Relaxed structures from a DFT study of an ordered monolayer of the silanetriol C8H20O3Si (O-H* + R-Si(OH)3 → O-Si(OH)2R* + H2O, R = octyl) on hydroxylated α-Al2O3(1-102), with 4.1 terminal OH and 4.1 bridging OH per nm²; 4.11 molecules per nm², 1 per cell

They can include metastable forms, forms that only their symmetry keeps from distorting, and reference structures, such as a clean host or a free molecule. Many lattices were held, and may come from another functional. Learned potentials proposed many of the starting structures, and made any amorphous part.

A slab (12 Al, 8 C, 22 H, 22 O and 1 Si atoms), relaxed in rev-vdW-DF2 with the first 13 atoms held:
65
Lattice="4.1846 -2.2544 0 2.4292 4.5089 0 0 0 48" pbc="T T F"
H 5.125 2.852 1
O 5 2.261 1.743
H 2.016 3.564 2.362
O 2.405 2.909 3.026
O 1.938 0.255 3.115
Al 4.296 2.907 3.254
Al 1.013 1.689 3.575
O 3.639 -1.358 4.113
O 4.387 1.123 4.067
Al 2.868 0.289 4.807
Al 2.01 3.721 4.877
O 1.82 1.793 5.235
O 3.807 3.576 5.219
O 3.476 -0.102 6.556
O 5.496 1.718 6.575
Al 5.287 -0.197 6.942
Al 4.407 3.181 6.918
O 1.231 0.348 7.659
O 2.914 2.347 7.664
Al 3.035 0.641 8.384
Al 2.169 4.018 8.387
O 2.836 -1.283 8.728
O 4.851 0.54 8.737
O 2.359 0.896 10.114
O 2.751 3.587 10.098
Al 2.142 -1.016 10.424
Al 1.282 2.367 10.445
O 3.98 -0.713 11.194
O 4.713 1.798 11.218
Al 3.26 0.915 11.985
Al 6.451 2.098 12.005
O 1.701 -0.293 12.21
O 2.176 2.432 12.251
H 1.972 -0.908 12.943
H 1.792 2.319 13.215
O 3.609 -1.924 13.66
O 3.613 0.701 13.723
H 2.298 1.218 14.524
Si 4.068 -0.642 14.56
O 1.525 1.846 14.654
H 2.211 -0.69 16.15
C 3.312 -0.608 16.261
H 3.558 1.556 16.348
H 3.615 -1.505 16.833
C 3.671 0.684 17.019
H 4.742 0.662 17.295
H 1.749 0.856 17.993
H 2.896 3.086 18.107
C 2.82 0.937 18.265
C 3.081 2.312 18.879
H 3.002 0.143 19.017
H 4.153 2.404 19.141
H 5.34 0.258 19.844
H 4.038 -1.995 19.896
C 2.226 2.617 20.107
C 2.475 4.011 20.682
H 1.117 -0.394 20.94
H 2.417 1.857 20.89
H 4.739 1.982 21.649
H 3.479 -0.263 21.709
C 5.809 2.077 21.911
C 3.653 -1.038 22.474
H 5.997 1.316 22.692
H 4.701 -0.942 22.802
H 3.006 -0.81 23.336

A slab (12 Al, 8 C, 22 H, 22 O and 1 Si atoms), relaxed in rev-vdW-DF2 with the first 13 atoms held:
65
Lattice="4.1846 -2.2544 0 2.4292 4.5089 0 0 0 48" pbc="T T F"
H 5.125 2.852 1
O 5 2.261 1.743
H 2.016 3.564 2.362
O 2.405 2.909 3.026
O 1.938 0.255 3.115
Al 4.296 2.907 3.254
Al 1.013 1.689 3.575
O 3.639 -1.358 4.113
O 4.387 1.123 4.067
Al 2.868 0.289 4.807
Al 2.01 3.721 4.877
O 1.82 1.793 5.235
O 3.807 3.576 5.219
O 3.478 -0.102 6.556
O 5.492 1.716 6.578
Al 5.289 -0.197 6.945
Al 4.404 3.182 6.92
O 1.232 0.347 7.646
O 2.912 2.348 7.665
Al 3.035 0.639 8.375
Al 2.169 4.022 8.387
O 2.836 -1.281 8.726
O 4.847 0.535 8.758
O 2.344 0.885 10.096
O 2.76 3.643 10.079
Al 2.137 -1.008 10.416
Al 5.45 0.114 10.489
O 4.676 1.833 11.218
O 3.923 -0.705 11.288
Al 3.167 1.009 11.899
Al 6.433 2.022 12.001
O 2.12 2.442 12.144
O 1.687 -0.223 12.305
H 1.97 -0.864 12.996
O 3.603 1.049 13.783
O 5.988 2.32 13.793
H 2.757 1.445 14.218
H 0.729 1.299 14.511
Si 5.052 1.288 14.632
O 1.4 1.957 14.848
H 4.062 2.93 16.15
C 4.597 1.97 16.308
H 2.908 0.608 16.48
H 5.514 2.236 16.868
C 3.718 1.003 17.121
H 4.32 0.126 17.423
H 2.549 2.563 18.058
H 1.301 0.399 18.281
C 3.069 1.631 18.356
C 2.071 0.687 19.025
H 3.85 1.937 19.081
H 2.584 -0.255 19.302
H 5.076 -0.028 19.989
H 6.199 2.332 20.102
C 1.382 1.27 20.258
C 0.351 0.321 20.866
H 2.142 1.528 21.021
H 3.27 3.868 21.114
H 3.355 -0.424 21.868
H 4.472 1.907 21.947
C 3.844 -1.384 22.114
C 5.245 2.155 22.694
H 4.608 -1.15 22.88
H 5.721 1.207 22.997
H 4.737 2.574 23.577

A slab (12 Al, 8 C, 22 H, 22 O and 1 Si atoms), relaxed in rev-vdW-DF2 with the first 13 atoms held:
65
Lattice="4.1846 -2.2544 0 2.4292 4.5089 0 0 0 48" pbc="T T F"
H 5.125 2.852 1
O 5 2.261 1.743
H 2.016 3.564 2.362
O 2.405 2.909 3.026
O 1.938 0.255 3.115
Al 4.296 2.907 3.254
Al 1.013 1.689 3.575
O 3.639 -1.358 4.113
O 4.387 1.123 4.067
Al 2.868 0.289 4.807
Al 2.01 3.721 4.877
O 1.82 1.793 5.235
O 3.807 3.576 5.219
O 3.477 -0.103 6.556
O 5.493 1.717 6.576
Al 5.289 -0.198 6.945
Al 4.405 3.181 6.919
O 1.231 0.347 7.652
O 2.913 2.345 7.662
Al 3.038 0.64 8.377
Al 2.167 4.019 8.385
O 2.835 -1.282 8.725
O 4.851 0.538 8.75
O 2.353 0.894 10.102
O 2.753 3.612 10.082
Al 2.137 -1.015 10.415
Al 1.284 2.372 10.48
O 3.954 -0.705 11.227
O 4.696 1.814 11.225
Al 3.197 0.966 11.908
Al 6.437 2.053 12.003
O 1.691 -0.27 12.229
O 2.161 2.439 12.219
H 1.966 -0.922 12.921
O 3.59 -1.918 13.682
H 1.743 2.304 13.688
O 3.587 0.725 13.76
H 2.786 1.143 14.266
Si 4.099 -0.681 14.583
O 1.546 1.861 14.617
H 2.278 -0.712 16.191
C 3.376 -0.601 16.292
H 3.56 1.571 16.329
H 3.704 -1.476 16.886
C 3.711 0.718 17.015
H 4.785 0.732 17.277
H 1.793 0.872 17.997
H 2.921 3.118 18.098
C 2.864 0.968 18.263
C 3.11 2.348 18.873
H 3.059 0.18 19.018
H 4.179 2.449 19.141
H 5.362 0.281 19.828
H 4.041 -1.964 19.902
C 2.246 2.644 20.098
C 2.484 4.036 20.682
H 1.125 -0.362 20.942
H 2.436 1.882 20.878
H 4.745 1.985 21.647
H 3.466 -0.252 21.744
C 5.814 2.083 21.913
C 3.647 -1.038 22.496
H 6.006 1.314 22.685
H 4.694 -0.938 22.826
H 2.998 -0.829 23.362
